Computed values

## HgBiAs in R3m, no spin
r2SCAN+rVV10 results
ΔHf: 0.07 eV atom⁻¹

## orthorhombic Al2Pt3Y in Imma
DFT (r2SCAN) results
ΔHf: -1.18 eV atom⁻¹

## BiInS2 in R-3m
DFT (r2SCAN) results
ΔHf: -0.40 eV atom⁻¹

## orthorhombic V5GeSi2 in Fmmm
DFT (r2SCAN) results
ΔHf: -0.57 eV atom⁻¹

## rhombohedral Bi6TeO12 in R-3
r2SCAN+rVV10 results
ΔHf: -1.34 eV atom⁻¹

## full-Heusler InMnCu2
DFT (r2SCAN) results
ΔHf: -0.06 eV atom⁻¹

## hexagonal BiCuCa in P63/mmc
DFT (r2SCAN) results
ΔHf: -0.57 eV atom⁻¹

## C14 V2Ta, nonmagnetic calculation
r2SCAN+rVV10 results
ΔHf: -0.14 eV atom⁻¹

## Hf4BN3 in R-3m
DFT (r2SCAN) results
ΔHf: -1.59 eV atom⁻¹

## Cu8Ge3 in C2/m
DFT (r2SCAN) results
ΔHf: 0.06 eV atom⁻¹

## triclinic Al10Sr5Si14O48 in P1
hybrid DFT (HSE06) results
ΔHf: -3.08 eV atom⁻¹

## Sc11Ru4 in Fm-3m
DFT (r2SCAN) results
ΔHf: -0.41 eV atom⁻¹

## BaRuO4 in P21/c
DFT (r2SCAN) results
ΔHf: -1.81 eV atom⁻¹

## Ta5Re in P4/mmm
r2SCAN+rVV10 results
ΔHf: -0.19 eV atom⁻¹

## hexagonal In6Ca2BaO12 in P-6
hybrid DFT (HSE06) results
ΔHf: -2.01 eV atom⁻¹

## cubic GaIrNb6 in Pm-3
DFT (r2SCAN) results
ΔHf: -0.38 eV atom⁻¹